| crystal | symmetry | method | result |
|---|---|---|---|
| Ba2Pd4GaSn3 | P-4m2 | r2SCAN meta-GGA | interband ε2 (3 eV) 5.3; interband ε2 (5 eV) 6.1 |
| La3ScZn4 | P4/mmm | r2SCAN meta-GGA | interband ε2 (0.5 eV) 73; interband ε2 (0.75 eV) 50; interband ε2 (1 eV) 40; interband ε2 (1.25 eV) 36; interband ε2 (1.5 eV) 29; interband ε2 (2 eV) 19 |
| NiInSb | F-43m | r2SCAN meta-GGA | interband ε2 (3 eV) 14; interband ε2 (5 eV) 6.6 |
| MoPd2Cu | P4/mmm | r2SCAN meta-GGA | interband ε2 (3 eV) 20; interband ε2 (5 eV) 7.8 |